Compound & System & Method & Remark & Result \\
\hline
the reaction CCHCHCHO* + O* → CCHCCHO* + OH* on Mo(321) & - & RPBE//rev-vdW-DF2 & not checked against measurements & ΔE_rxn (species adsorbed separately) -0.08 eV \\
a-HfO2 with a surface OH coverage of 6.7 per nm² & reaction SiMe3Cl → SiMe3* + Cl* (SiMe3Cl = chlorotrimethylsilane), supercell area of 1.19 nm² & ωB97M-V//r2SCAN+rVV10 & not checked against measurements; one patch of a glass that a learned potential made & ΔE_rxn (separated reactants → adsorbed products, surface annealed) -1.65 eV \\
Ta(CH3)2(a) → Ta(CH3)(a) + CH3(a) at the Al-terminated Al3Ta(110) surface & - & r2SCAN+rVV10//rev-vdW-DF2 & this method puts whole depositions too far uphill & ΔE_rxn (species adsorbed separately) 0.65 eV \\
a-Al2O3 with a surface OH coverage of 7.2 per nm² & reaction [C6H5O]* + MoCl5 → Cl* + [C6H5O]MoCl4 at a full inhibitor layer of phenol (bound by phenol + OH* → C6H5O* + H2O; 3.6 per nm²), less one molecule per cell,, supercell area of 1.11 nm² & rev-vdW-DF2//r2SCAN+rVV10 & not checked against measurements; one patch of a glass that a learned potential made; the separated products may be too high; the slab has a lower form & reaction energy to the fully separated products, referenced to the separated reactants 0.09 eV \\